DFT results

When Pd replacing Sn (Pd_Sn) in cassiterite (SnO₂) (charge +1, spin 1/2, about C2v symmetry, nucleus: Sn with 6 O at 2.05 to 2.10 Å, 5.49 Å from the atom with the most spin, mean of 2 alike) is calculated with DD-PBE0 on HSE06 geometries (remark: the isotropic part lacks core polarization), the isotropic ¹¹⁹Sn hyperfine coupling a is 8.80 MHz and the axial ¹¹⁹Sn hyperfine coupling b (A∥ = a + 2b) is 0.58 MHz.

When C replacing O neighboring Sn replacing Hf (C_O–Sn_Hf) in monoclinic HfO₂ in P2₁/c, monoclinic (charge +1, spin 1/2, on the O site with 3 Hf at a mean 2.08 Å, about C1 symmetry, nucleus: Sn with 5 O at 2.06 to 2.19 Å and 1 C at 2.14 Å, part of the defect, 2.14 Å from the atom with the most spin) is calculated with r2SCAN on HSE06 geometries (remark: this charge is never the stable one; the isotropic part lacks core polarization), the isotropic ¹¹⁹Sn hyperfine coupling a is 780 MHz and the axial ¹¹⁹Sn hyperfine coupling b (A∥ = a + 2b) is 10.7 MHz.